ordered PtSi0.25Ge0.75 (Pm); PET-MAD-S 1.6 (machine-learned potential) (remark: without LO-TO splitting); highest phonon wavenumber at q = 0 (without LO–TO splitting) 348 1/cm